DFT-r2SCAN predicts that H interstitial in amorphous In-Ge-O (In:Ge = 5:1) (mean over sites) (remark: a learned potential made the glass; not checked against measurements; the RPA puts such levels lower in energy; some of its traps are shallow in r2SCAN, and may ionise in a larger cell) has a transition level below conduction band (+1/-1) of -1.08 eV and a transition level below conduction band (+1/-1, after any downhill hop at each charge) of -1.09 eV.
ωB97M-V//ωB97X-D3(BJ) gives the gas-phase dissociative electron attachment e⁻ + AsCl2(hmds) → AsCl(hmds)⁻ + Cl (hmds: bis(trimethylsilyl)amido) (remark: not checked against measurements) a thermochemical threshold energy at 0 K of 1.61 eV.